[LDA] In3AsS3 (No. 8), +4.5% uniaxial deformation along [001]: calculated VBM–CBM gap = 0.00 eV
[PBEsol] rock salt gallium nitride: calculated VBM–CBM gap = 0.52 eV; vs expt.: GaN (P63mc): band gap = 3.4 eV (bulk)
[OFR2] NbCo2Cu (No. 123): calculated VBM–CBM gap = 0.00 eV
[HSE06] SrTe2 (No. 140), keeping the CaTe2 lattice: calculated VBM–CBM gap = 0.84 eV
[PBEsol0] HfSH2 (No. 160): calculated VBM–CBM gap = 1.57 eV
[TASK] ScInO3 (No. 148): calculated VBM–CBM gap = 4.93 eV
[PBEsol] NbV3Ni8 (No. 71), biaxial ε∥ = +0.5%, (001) plane: calculated VBM–CBM gap = 0.00 eV
[PBEsol] Mo2Al3 (C2/m): calculated VBM–CBM gap = 0.00 eV